Calculated properties

ScHfAu₂Ga₂ (P6̄m2); r2SCAN meta-GGA; average interband ε₂ between 800 and 2500 nm 25
Ta3Nb3Sn2 (Pmm2); r2SCAN meta-GGA; average interband ε₂ between 800 and 2500 nm 39